crystal & symmetry & functional & theoretical bandgap energy [eV] \\
\hline
La$_{3}$SbN$_{2}$ & C2/m & HSE & 0.00 \\
CsBaBr3 & R3c & HSE & 5.64 \\